Calculated properties

gaseous AlCpMe2, name: (cyclopentadienyl)dimethylaluminium by ωB97X-D3(BJ) -> Hirshfeld charge of the aluminum atom 0.50 e, Cp ligand charge (Hirshfeld) -0.06 e, Hirshfeld charge q(CH3) of each methyl ligand -0.22 e
bare (0001) surface of α-Al2O3, ordered monolayer of the alcohol C18H38O (R-OH → RO* + H*, R = octadecyl, H* on a surface anion), molecules packed at 3.41 per nm², 2 to a cell by r²SCAN+rVV10 on rev-vdW-DF2 geometries (remark: this kind of calculation missed its lab check; such changes were mostly too negative) -> work function change upon coating (vacuum level shift, no band bending) 0.33 eV
MoClI⁻(g) → MoCl(g) + I⁻(g) by ωB97M-V//ωB97X-D3(BJ) (remark: not checked against measurements) -> dissociation energy at 0 K 2.27 eV
low-density amorphous structure of InGaZnO4 at 5.53 grams per cubic centimetre, O atom (bonded to 2 In and 1 Zn at 1.86 to 2.06 Å), sample 8, generated by quenching, no defect introduced by LAK on r²SCAN geometries (remark: such values missed their lab check; a learned potential made the glass) -> ¹⁷O quadrupole coupling C_Q (eQV_zz/h) 4.76 MHz
the reaction Al(CH3)2* + WOF4* → Al(CH3)2F* + WOF3* on W(110) by r²SCAN+rVV10//rev-vdW-DF2 (remark: the same calculation in rev-vdW-DF2 missed its lab check; only an estimate, as no saddle converged) -> activation barrier with respect to the separately adsorbed reactants 0.04 eV
the gas-phase reaction Sc(Me-amd)Cp2 → ScCp2 + Me-amd, Me-amd: N,N'-dimethylacetamidinate by a collision-limit estimate on ωB97M(2)//PBE0-D3(BJ) with Lindemann falloff (remark: not checked against measurements) -> log10 of the upper-bound rate coefficient in s⁻¹ (300 °C, 100 Pa N2 buffer gas) -20.9
one Ni atom on a free-standing trigonal-prismatic (1H) MoTe2 monolayer missing one Te atom from its upper face, transition state for permeation through the layer by r²SCAN+rVV10 -> ΔE_def(sheet) 1.16 eV
diamond cubic Si, nearest-neighbor O_i–C_i pair, charge 0, Cs symmetry, local vibrational mode: the 4th highest of 5, mostly of atoms other than the defect's C and O by DFT-r2SCAN -> ω_harm 589 cm^-1, ω_harm (¹⁶O→¹⁸O at defect O) 586 cm^-1, harmonic frequency with one ²⁸Si atom 1.78 Å from the defect's C replaced by ³⁰Si 579 cm^-1
α-quartz SiO2 in P3221, Pb on Si's site, charge +1, spin 1/2, about C1 symmetry, nucleus: O with 1 Si at 1.70 Å and 1 Pb at 2.21 Å, with the most spin by DFT-HSE06 (remark: HSE06, which gave the structure, may spread the hole too far) -> atomic p spin population ρp (PAW sphere) 0.674 electrons
Ta at a Σ = 13 (431)[-111] symmetric tilt GB in body-centred cubic Mo, 1.01 nm² per solute atom by DFT-r2SCAN (remark: this method missed its lab check) -> segregation energy at the preferred site with respect to the substitutional position in bulk Mo (negative = exothermic) -0.21 eV
bare Ru(0001), reaction Ru(EtCp)(dmpd) → C14H19Ru* + H* (by C-H scission; Ru(EtCp)(dmpd) = (2,4-dimethylpentadienyl)(ethylcyclopentadienyl)ruthenium) at a full inhibitor layer of (dimethylamino)trimethylsilane (bound by SiMe3(NMe2) → SiC5H14N* + ½ H2; 1.9 per nm²), 1.57 nm² cell by r²SCAN+rVV10 (remark: the inhibitors move aside, over an unknown barrier) -> C–H distance of the forming or breaking bond in the activated complex 1.57 Å, H–Ru distance of the forming or breaking bond in the activated complex 1.70 Å, C–Ru distance of the forming or breaking bond in the activated complex 2.39 Å
Co(CO)2(NO) + CH3OH → CoH(CH3O)(CO)2(NO) (gas phase, oxidative addition) by ωB97X-D3(BJ) (remark: spin-contaminated; a species has a lower, rearranged form; the path may end in a higher isomer of the product) -> Co Hirshfeld charge (product) 0.07 e